Calculated properties

Q: What does HSE06 ΔSCF on r2SCAN geometries give for a Sr–Cu defect pair (Sr_Hf–Cu_i) in monoclinic hafnium oxide (space group P21/c, #14) (charge -1, atom: Cu with 5 O at 1.95 to 2.53 Å and 3 Hf at 2.49 to 2.78 Å, part of the defect) (remark: such values missed their lab check, which had only other elements)?
A: The core-level Cu 2p binding-energy shift (relative to Cu on Hf's site at charge -3) is 2.65 eV.